DFT results

LAK on r2SCAN geometries predicts that an O atom (bonded to 2 Ga and 1 Zn; 2.77 Å from the defect) at an O vacancy holding one H (charge +1; as H on metal; the missing O was bonded to 2 Ga and 1 Zn; nearest metals Zn at 1.7 Å, Ga at 1.8 Å, Ga at 3.1 Å, Ga at 3.3 Å and Ga at 3.3 Å) in amorphous Ga-Zn oxide (Ga:Zn = 2:1) (remark: such values missed their lab check; a learned potential made the glass) has a ¹⁷O C_Q of 5.44 MHz. r2SCAN+rVV10//rev-vdW-DF2 gives Si2H6* → SiH3SiH2* + H* on Cl-precovered, Si-terminated NiSi2(111) (9.5 Cl/nm²) (A = 1.15 nm²) (remark: not checked against measurements; the surface itself rearranges; the layer rearranges into a higher form than its reference, and a lower one may exist) an energy change of the surface reaction, each species adsorbed on its own of 0.54 eV.